Computed values

orthorhombic RbCuSc₂Se₄ in Cmcm, #63; r2SCAN+rVV10; density 4.92 g/cm³; energy above competing phases 28 meV/atom; cohesive energy 4.60 eV/atom
Ta2VRu3 in C2/m; DFT-PBE; formation energy -0.30 eV/atom
tetragonal Th₂O₂NH in P4̄m2, #115; DFT (r2SCAN); volume 14.8 Å³/atom
orthorhombic LiReO₄ in Cmcm, #63; optB86b-vdW; density 5.36 g/cm³; energy above competing phases 5 meV/atom [measured: LiReO4 (P-1): density = 4.81 g/cm³]
orthorhombic ScIrGe in Pnma, #62; DFT (r2SCAN); volume 16.7 Å³/atom
tetragonal YMn₂H₄ in I4₁/a, #88; DFT (r2SCAN); magnetic moment 0.00 μB/atom
orthorhombic Nb₄Co₇Ga₂Ge₂ in Fmm2, #42; DFT (r2SCAN); volume 13.4 Å³/atom
rhombohedral MnGeTe₃ in R3̄, #148, double counting: fixed, kelvin: 600; PBEsol+DMFT at 600 K with a fixed double counting, paramagnetic; paramagnet's gap by DMFT 0.0 eV; paramagnet's largest lasting local moment along one axis by DMFT 4.0 μB; largest instantaneous local moment along one axis by DMFT 4.07 μB